Calculated properties

[r2SCAN meta-GGA] CaPd₅(11-20) surface in P6/mmm: electron work function = 4.4 eV
[r2SCAN meta-GGA] HfVAs in I4/mmm: average volume per atom = 16 Å³ per atom